DFT results

## Ni(CH2CHCH)Cp adsorbed on Ni-terminated δ-Ni2Si(100) (axes b < a < c)
rev-vdW-DF2 results
d_min(Ni–Si), adsorbate Ni to surface Si: 2.33 Å
shortest Ni(adsorbate)–Ni(surface) bond length: 2.58 Å
d_min(C–Ni), adsorbate C to surface Ni: 1.90 Å
d_min(H–Ni), adsorbate H to surface Ni: 1.77 Å
largest Ni-C bond length inside the adsorbate: 2.23 Å
longest C-C bond length in the adsorbate: 1.48 Å

## gas-phase reaction InEt2(hmds) + HF → InEt2F + SiMe3(NHSiMe3), hmds: bis(trimethylsilyl)amido
r2SCAN-D4//PBE0-D3(BJ) results
remark: not checked against measurements
ΔH_rxn at 298 K: -55.4 kJ/mol

## gas-phase reaction Zr(MeCp)(NEtMe)3 → Zr(MeCp)(NEtMe)2 + NEtMe
a collision-limit estimate on ωB97M-V//PBE0-D3(BJ) results
remark: not checked against measurements
upper-limit estimate of log10(k∞ / s⁻¹) at T = 200 °C: -17.3
upper-limit estimate of log10(k∞ / s⁻¹) at T = 300 °C: -10.7
upper-limit estimate of log10(k∞ / s⁻¹) at T = 400 °C: -6.1

## Sc dopant on the Al sublattice at the (10-10)-plane 180° domain wall in wurtzite AlN, inversion boundary IDB* with zigzag structure, defect with q = 0, periodic wall area 185 Å² per defect, wall moved without bending
LDA on r2SCAN+rVV10 geometries results
remark: not checked against measurements
migration barrier for the domain-wall step through the defect, easier direction: 5.640 eV
Ea for the wall step through the defect, harder direction: 5.774 eV
overall energy barrier for the domain wall to pass the defect, easier direction: 5.892 eV
maximum cumulative energy rise as the domain wall passes the defect, harder direction: 5.896 eV
domain-wall propagation barrier in the absence of the defect, at equal wall area: 5.791 eV

## interlayer of sulfur (8.2 atoms/nm²) sandwiched between Si-terminated (111) surfaces of fluorite-structure CoSi2, layers listed bottom to top, parallel close-packed rows, the two electrodes aligned
LAK + Landauer transport results
remark: the same calculation in r2SCAN missed its lab check on sharp joins of pure metals; an idealized interface
areal resistance: 6.20 fΩ m²
R̄: 83.6 %
Landauer conductance per unit area: 0.1348 ×10¹⁵ S/m²

## wurtzite ZnO (P63mc), vacancy of O, charge +1, spin 1/2, about C3v symmetry, nucleus: Zn with 3 O at 1.93 to 1.94 Å, with the most spin, mean of 3 alike
r2SCAN on HSE06 geometries results
remark: this charge is never the stable one; the isotropic part lacks core polarization
isotropic part of the zinc-67 hyperfine coupling: 65.9 MHz
axial hyperfine parameter b(⁶⁷Zn) (where A∥ = a + 2b): 5.53 MHz

## hydroxylated monoclinic HfO2(001), with 7.6 bridging OH per nm², 1.05 nm² cell
r2SCAN+rVV10 results
HOMO level of the slab relative to vacuum: -7.09 eV
slab EC relative to the vacuum level: -2.26 eV

## parallel-aligned MoSe2 bilayer undergoing in-plane interlayer translation from AbA BcB to AbA CaC registry, sites labeled bottom to top, uppercase for anions and lowercase for cations
optB86b-vdW results
remark: not checked against measurements
lattice parameter fixed to that of the isolated monolayer: 3.291 Å
change in the potential step ΔV = V(vacuum above) − V(vacuum below): 104.5 mV
switchable 2D polarization (half the absolute change in out-of-plane dipole moment per unit area): 0.463 pC/m
single-layer 2D elastic constant C11: 116.4 N/m
single-layer 2D elastic constant C12: 25.3 N/m

## single Mo atom adsorbed on Cu(100) with 1/4 of the top-layer Cu atoms replaced by Mo
PBEsol results
remark: the same calculation in r2SCAN+rVV10 missed its lab check on metal adatoms; the added element's arrangement is assumed
energy of adsorption from the free atom (negative for stable adsorption): -5.660 eV

## formation of Si(CH3)3(OP(O)(OH)2) and SiH3(OH) from Si(CH3)3(OSiH3) and H3PO4 in water, in pure water, 1 M undissociated molecules, continuum solvation only
r2SCAN-D4/SMD//B3LYP-D4 results
remark: checked against only a few measurements
ΔG_rxn at 25 °C: -0.6 kJ/mol

## SiO2 on Si(001), Si dangling bond (backed by three Si, a model of the Pb1 centre) near the interface, 0.6 Å into the Si from interface 2, total charge 0, reaction: Si• + H2 → Si-H + H
r2SCAN + transition-state theory with a kT/h prefactor results
remark: one path at one site in one model; the same calculation in HSE06 missed its lab check
log10(kf/s⁻¹) with zero-point energy correction at 125 °C: 1.6
log10(kf/s⁻¹) with zero-point energy correction at 400 °C: 6.4

## monoclinic (P21/c) ZrO2 with Sr on 6.25% of the cation sites and compensating vacancies on 3.12% of the O sites, with the dopants filling adjacent cation planes in turn, normal to the polar phase's c axis, stress-free, Zr30Sr2O62 cell
r2SCAN+rVV10 results
mean Bader net atomic charge on strontium: 1.57 e
mean Bader net atomic charge on zirconium: 2.68 e
mean Bader net atomic charge on oxygen: -1.35 e